{"compound": "wurtzite GaN", "space_group": "P63mc", "system": "Cd on Ga's site next to Si on Ga's site, charge +1, spin 1/2, about C1 symmetry, nucleus: Ga with 4 N at 1.93 to 1.95 Å, 1.95 Å from the atom with the most spin, the higher in isotropic coupling's size of 2 such", "method": "HSE", "CQ(⁶⁹Ga) [MHz]": 14.1, "ηQ": 0.29, "site spin magnetisation (Voronoi-cell integration) [electrons]": -0.006, "s contribution to the site's PAW-sphere spin magnetisation [electrons]": -0.005, "l = 1 component of the spin population in the atom's PAW sphere [electrons]": -0.009, "d contribution to the site's PAW-sphere spin magnetisation [electrons]": 0.007}